Computed values

At the HSE12 level, zinc-blende MgSe (space group F-43m) (+2.4% biaxial strain in the (001) plane, other dimensions held) shows a calculated energy gap of 3.7 eV. Experiment gives unstrained MgSe (zincblende, F-43m) a band gap of 4.0 eV. According to r²SCAN+D3(BJ), Sn3Te8Zr (space group R-3m, No. 166) has a cell volume per atom of 32 Å^3/atom.